Simulation summary

At the evGW@r2SCAN level, ordered Mg0.5Cd0.5SiAs2 (space group I-4, #82) shows a calculated band gap of 1.77 eV. At the optB88-vdW level, C8H6N2S6 (space group P21/c) shows a directionally averaged hole effective mass (harmonic mean) of 1.067 mₑ. At the DFT-r2SCAN level, Al3 Co2 Hf1 Ni2 (space group P-4m2, #115) shows a crystallographic density Dx of 8.165 g/cm^3, a nearest-neighbor distance averaged over all atoms of 2.508 Å, a lattice parameter a of 4.126 Å, a c lattice constant of 5.909 Å and a d_avg (Al site to first-shell neighbours) of 2.604 Å. At the DFT-HSE06 level, Ca1 H1 Mn1 P1 (space group P6_3mc, #186) (remark: not the ground state; doubtful: it includes the strain energy of another functional's geometry) shows a ΔEf of -0.64 eV atom⁻¹. At the DFT-PBEsol level, Sc2Rh4GaAl (space group P4/mmm) shows an elastic stiffness c33 of 305.9 GPa, an elastic stiffness c44 of 92.95 GPa, a Hill-averaged Poisson ratio of 0.284, a longitudinal sound velocity vl (polycrystalline) of 5.990 km/s, a polycrystalline transverse sound velocity of 3.288 km/s and a Debye temperature from elastic constants of 447.1 K. At the DFT-r2SCAN level, Be1 Hg1 S5 Zn3 (space group Imm2, #44) shows a directionally averaged hole effective mass (harmonic mean) of 0.458 mₑ. At the DFT-r2SCAN level, C12H4I4Se2S4 (space group P-1, #2) shows a calculated band gap of 0.00 eV. At the rMS-RPBEl level, Ag1 Ba1 Mn1 Na1 O8 V2 (space group P3m1, #156) shows an electron effective mass of 0.80 mₑ.